We ran PBEsol on a (001) slab of N1 Sc2 (ca. 7 Å thick) and found that its a-axis length is 4.445 Å, its mean nearest-neighbour distance is 2.188 Å and its thickness d from the bottommost to the topmost atom is 4.904 Å.
We ran r2SCAN on the Co$_{Mn}$ defect in Ba1 Mn1 P2 Rh1 (I-4m2) (1/5 substitution) and found that its a-axis length is 3.919 Å, its cell parameter along the c axis is 12.46 Å, its average nearest-neighbor distance at the 4-coordinate dopant site is 2.319 Å and its relative variation of the volume per atom is -0.225 %.